According to DD-RSH-CAM with spin-orbit coupling, CsTl<sub>7</sub>(TeO<sub>3</sub>)<sub>4</sub> (P1) has a calculated minimum direct energy gap less the fundamental gap with the dielectric-dependent range-separated hybrid DD-RSH-CAM of 0.03 eV.

According to DD-RSH-CAM with spin-orbit coupling, α-Bi<sub>2</sub>O<sub>3</sub> has a calculated minimum direct energy gap less the fundamental gap with the dielectric-dependent range-separated hybrid DD-RSH-CAM of 0.20 eV.

According to DD-RSH-CAM with spin-orbit coupling, Zn<sub>2</sub>SeIBr (Imm2) has a calculated minimum direct energy gap less the fundamental gap with the dielectric-dependent range-separated hybrid DD-RSH-CAM of 0.00 eV.

At the DD-RSH-CAM with spin-orbit coupling level, LiAgI<sub>2</sub> (P-4m2) shows a calculated minimum direct energy gap less the fundamental gap with the dielectric-dependent range-separated hybrid DD-RSH-CAM of 0.00 eV.

According to DD-RSH-CAM with spin-orbit coupling, Na<sub>2</sub>SbAsSe<sub>4</sub> (C2) has a calculated minimum direct energy gap less the fundamental gap with the dielectric-dependent range-separated hybrid DD-RSH-CAM of 0.17 eV.

At the DD-RSH-CAM with spin-orbit coupling level, Cs<sub>2</sub>TeSe<sub>2</sub> (Cmc2<sub>1</sub>) shows a calculated minimum direct energy gap less the fundamental gap with the dielectric-dependent range-separated hybrid DD-RSH-CAM of 0.03 eV.

According to DD-RSH-CAM with spin-orbit coupling, ordered GaPSe<sub>0.75</sub>S<sub>3.25</sub> (P1) has a calculated minimum direct energy gap less the fundamental gap with the dielectric-dependent range-separated hybrid DD-RSH-CAM of 0.08 eV.

According to DD-RSH-CAM with spin-orbit coupling, SbTeI (P3m1) has a calculated minimum direct energy gap less the fundamental gap with the dielectric-dependent range-separated hybrid DD-RSH-CAM of 0.02 eV.

According to DD-RSH-CAM with spin-orbit coupling, NaBiP<sub>2</sub>S<sub>6</sub> (Pc) has a calculated minimum direct energy gap less the fundamental gap with the dielectric-dependent range-separated hybrid DD-RSH-CAM of 0.00 eV.

According to DD-RSH-CAM with spin-orbit coupling, LiSrSb (Pnma) has a calculated minimum direct energy gap less the fundamental gap with the dielectric-dependent range-separated hybrid DD-RSH-CAM of 0.00 eV.

At the DD-RSH-CAM with spin-orbit coupling level, KNaTeO3 (R3c) shows a calculated minimum direct energy gap less the fundamental gap with the dielectric-dependent range-separated hybrid DD-RSH-CAM of 0.12 eV.

At the DD-RSH-CAM with spin-orbit coupling level, Na<sub>2</sub>PtH<sub>6</sub> (Fm-3m) shows a calculated minimum direct energy gap less the fundamental gap with the dielectric-dependent range-separated hybrid DD-RSH-CAM of 0.87 eV.

According to DD-RSH-CAM with spin-orbit coupling, LiAl(TeO<sub>3</sub>)<sub>2</sub> (P3m1) has a calculated minimum direct energy gap less the fundamental gap with the dielectric-dependent range-separated hybrid DD-RSH-CAM of 0.10 eV.

At the DD-RSH-CAM with spin-orbit coupling level, Cd<sub>3</sub>SnSe<sub>5</sub> (C222) shows a calculated minimum direct energy gap less the fundamental gap with the dielectric-dependent range-separated hybrid DD-RSH-CAM of 0.00 eV.

According to DD-RSH-CAM with spin-orbit coupling, Cs2Al[B(OH)4](OH)4 (P-4) has a calculated minimum direct energy gap less the fundamental gap with the dielectric-dependent range-separated hybrid DD-RSH-CAM of 0.25 eV.

At the DD-RSH-CAM with spin-orbit coupling level, ThMg<sub>2</sub>C<sub>2</sub> (P-3m1) shows a calculated minimum direct energy gap less the fundamental gap with the dielectric-dependent range-separated hybrid DD-RSH-CAM of 0.00 eV.